Computed values

- gaseous SbOCl2, name: dichlorooxoantimony: binary-encounter-Bethe (BEB) theory on G0W0 levels//ωB97X-D3(BJ) (remark: not checked against measurements) total ionization cross section at an incident electron energy of 12 eV 0.135 Å², total ionization cross section at an incident electron energy of 15 eV 1.64 Å², total ionization cross section at an incident electron energy of 20 eV 4.61 Å², total ionization cross section at an incident electron energy of 30 eV 8.54 Å², total ionization cross section at an incident electron energy of 50 eV 11.6 Å², total ionization cross section at an incident electron energy of 70 eV 12.2 Å²
- gaseous YHCl2, name: dichlorohydridoyttrium: binary-encounter-Bethe (BEB) theory on G0W0 levels//ωB97X-D3(BJ) (remark: not checked against measurements) total ionization cross section at an incident electron energy of 12 eV 0.355 Å², total ionization cross section at an incident electron energy of 15 eV 2.54 Å², total ionization cross section at an incident electron energy of 20 eV 5.65 Å², total ionization cross section at an incident electron energy of 30 eV 9.23 Å², total ionization cross section at an incident electron energy of 50 eV 11.8 Å², total ionization cross section at an incident electron energy of 70 eV 12.1 Å²
- gaseous SnFBr, name: bromofluorotin: binary-encounter-Bethe (BEB) theory on G0W0 levels//ωB97X-D3(BJ) (remark: not checked against measurements) total ionization cross section at an incident electron energy of 12 eV 0.568 Å², total ionization cross section at an incident electron energy of 15 eV 1.97 Å², total ionization cross section at an incident electron energy of 20 eV 4.24 Å², total ionization cross section at an incident electron energy of 30 eV 7.03 Å², total ionization cross section at an incident electron energy of 50 eV 8.99 Å², total ionization cross section at an incident electron energy of 70 eV 9.25 Å²
- gaseous [MgBr2]2, name: magnesium dibromide dimer: binary-encounter-Bethe (BEB) theory on G0W0 levels//ωB97X-D3(BJ) (remark: not checked against measurements) total ionization cross section at an incident electron energy of 12 eV 0.987 Å², total ionization cross section at an incident electron energy of 15 eV 4.83 Å², total ionization cross section at an incident electron energy of 20 eV 10.6 Å², total ionization cross section at an incident electron energy of 30 eV 17.1 Å², total ionization cross section at an incident electron energy of 50 eV 21.1 Å², total ionization cross section at an incident electron energy of 70 eV 21.0 Å²
- gaseous ZrCl4(NCMe), name: (acetonitrile)tetrachlorozirconium: binary-encounter-Bethe (BEB) theory on G0W0 levels//ωB97X-D3(BJ) (remark: not checked against measurements) total ionization cross section at an incident electron energy of 12 eV 0.426 Å², total ionization cross section at an incident electron energy of 15 eV 3.86 Å², total ionization cross section at an incident electron energy of 20 eV 9.73 Å², total ionization cross section at an incident electron energy of 30 eV 17.6 Å², total ionization cross section at an incident electron energy of 50 eV 23.7 Å², total ionization cross section at an incident electron energy of 70 eV 24.8 Å²
- gaseous ScOBr, name: bromooxoscandium: binary-encounter-Bethe (BEB) theory on G0W0 levels//ωB97X-D3(BJ) (remark: not checked against measurements) total ionization cross section at an incident electron energy of 12 eV 0.861 Å², total ionization cross section at an incident electron energy of 15 eV 2.71 Å², total ionization cross section at an incident electron energy of 20 eV 5.09 Å², total ionization cross section at an incident electron energy of 30 eV 7.87 Å², total ionization cross section at an incident electron energy of 50 eV 9.91 Å², total ionization cross section at an incident electron energy of 70 eV 10.3 Å²
- gaseous Si(O)H2, name: dihydridooxosilicon: binary-encounter-Bethe (BEB) theory on G0W0 levels//ωB97X-D3(BJ) (remark: not checked against measurements) total ionization cross section at an incident electron energy of 12 eV 0.0835 Å², total ionization cross section at an incident electron energy of 15 eV 0.680 Å², total ionization cross section at an incident electron energy of 20 eV 1.96 Å², total ionization cross section at an incident electron energy of 30 eV 3.81 Å², total ionization cross section at an incident electron energy of 50 eV 5.28 Å², total ionization cross section at an incident electron energy of 70 eV 5.60 Å²
- gaseous HfCl2(NH2)2, name: diamidodichlorohafnium: binary-encounter-Bethe (BEB) theory on G0W0 levels//ωB97X-D3(BJ) (remark: not checked against measurements) total ionization cross section at an incident electron energy of 12 eV 0.447 Å², total ionization cross section at an incident electron energy of 15 eV 2.82 Å², total ionization cross section at an incident electron energy of 20 eV 6.86 Å², total ionization cross section at an incident electron energy of 30 eV 12.1 Å², total ionization cross section at an incident electron energy of 50 eV 16.1 Å², total ionization cross section at an incident electron energy of 70 eV 16.9 Å²
- gaseous TaCl4I, name: tetrachloroiodotantalum: binary-encounter-Bethe (BEB) theory on G0W0 levels//ωB97X-D3(BJ) (remark: not checked against measurements) total ionization cross section at an incident electron energy of 12 eV 0.765 Å², total ionization cross section at an incident electron energy of 15 eV 4.06 Å², total ionization cross section at an incident electron energy of 20 eV 10.1 Å², total ionization cross section at an incident electron energy of 30 eV 17.5 Å², total ionization cross section at an incident electron energy of 50 eV 22.6 Å², total ionization cross section at an incident electron energy of 70 eV 23.2 Å²
- gaseous ZrCl3(NCO), name: trichloro(isocyanato)zirconium: binary-encounter-Bethe (BEB) theory on G0W0 levels//ωB97X-D3(BJ) (remark: not checked against measurements) total ionization cross section at an incident electron energy of 12 eV 0.0425 Å², total ionization cross section at an incident electron energy of 15 eV 2.02 Å², total ionization cross section at an incident electron energy of 20 eV 6.31 Å², total ionization cross section at an incident electron energy of 30 eV 12.2 Å², total ionization cross section at an incident electron energy of 50 eV 17.1 Å², total ionization cross section at an incident electron energy of 70 eV 18.3 Å²
- gaseous AlH2(OEt), name: ethoxodihydridoaluminium: binary-encounter-Bethe (BEB) theory on G0W0 levels//ωB97X-D3(BJ) (remark: not checked against measurements) total ionization cross section at an incident electron energy of 12 eV 0.235 Å², total ionization cross section at an incident electron energy of 15 eV 1.39 Å², total ionization cross section at an incident electron energy of 20 eV 4.01 Å², total ionization cross section at an incident electron energy of 30 eV 7.73 Å², total ionization cross section at an incident electron energy of 50 eV 10.7 Å², total ionization cross section at an incident electron energy of 70 eV 11.3 Å²
- gaseous RuO2Br2, name: dibromodioxoruthenium: binary-encounter-Bethe (BEB) theory on G0W0 levels//ωB97X-D3(BJ) (remark: not checked against measurements) total ionization cross section at an incident electron energy of 12 eV 0.534 Å², total ionization cross section at an incident electron energy of 15 eV 2.48 Å², total ionization cross section at an incident electron energy of 20 eV 6.09 Å², total ionization cross section at an incident electron energy of 30 eV 10.9 Å², total ionization cross section at an incident electron energy of 50 eV 14.8 Å², total ionization cross section at an incident electron energy of 70 eV 15.6 Å²
- gaseous NiCl2(thf), name: dichloro(tetrahydrofuran)nickel: binary-encounter-Bethe (BEB) theory on G0W0 levels//ωB97X-D3(BJ) (remark: not checked against measurements) total ionization cross section at an incident electron energy of 12 eV 0.544 Å², total ionization cross section at an incident electron energy of 15 eV 2.74 Å², total ionization cross section at an incident electron energy of 20 eV 7.03 Å², total ionization cross section at an incident electron energy of 30 eV 13.6 Å², total ionization cross section at an incident electron energy of 50 eV 19.6 Å², total ionization cross section at an incident electron energy of 70 eV 21.3 Å²
- gaseous SiF2Br2, name: dibromodifluorosilane: binary-encounter-Bethe (BEB) theory on G0W0 levels//ωB97X-D3(BJ) (remark: not checked against measurements) total ionization cross section at an incident electron energy of 12 eV 0.0845 Å², total ionization cross section at an incident electron energy of 15 eV 1.42 Å², total ionization cross section at an incident electron energy of 20 eV 4.03 Å², total ionization cross section at an incident electron energy of 30 eV 7.96 Å², total ionization cross section at an incident electron energy of 50 eV 11.2 Å², total ionization cross section at an incident electron energy of 70 eV 12.0 Å²
- gaseous RhF3, name: rhodium trifluoride: binary-encounter-Bethe (BEB) theory on G0W0 levels//ωB97X-D3(BJ) (remark: not checked against measurements) total ionization cross section at an incident electron energy of 12 eV 0.0161 Å², total ionization cross section at an incident electron energy of 15 eV 0.373 Å², total ionization cross section at an incident electron energy of 20 eV 1.84 Å², total ionization cross section at an incident electron energy of 30 eV 4.46 Å², total ionization cross section at an incident electron energy of 50 eV 7.10 Å², total ionization cross section at an incident electron energy of 70 eV 8.16 Å²
- gaseous PbO2, name: lead dioxide: binary-encounter-Bethe (BEB) theory on G0W0 levels//ωB97X-D3(BJ) (remark: not checked against measurements; too low, as an outer core shell is left out) total ionization cross section at an incident electron energy of 12 eV 0.209 Å², total ionization cross section at an incident electron energy of 15 eV 1.24 Å², total ionization cross section at an incident electron energy of 20 eV 2.86 Å², total ionization cross section at an incident electron energy of 30 eV 4.97 Å², total ionization cross section at an incident electron energy of 50 eV 6.80 Å², total ionization cross section at an incident electron energy of 70 eV 7.26 Å²
- gaseous NbF4(OiPr), name: tetrafluoro(isopropoxo)niobium: binary-encounter-Bethe (BEB) theory on Hartree-Fock orbitals with an ωB97M-V threshold (remark: not checked against measurements) total ionization cross section at an incident electron energy of 12 eV 0.0131 Å², total ionization cross section at an incident electron energy of 15 eV 0.312 Å², total ionization cross section at an incident electron energy of 20 eV 2.25 Å², total ionization cross section at an incident electron energy of 30 eV 7.15 Å², total ionization cross section at an incident electron energy of 50 eV 12.3 Å², total ionization cross section at an incident electron energy of 70 eV 14.3 Å²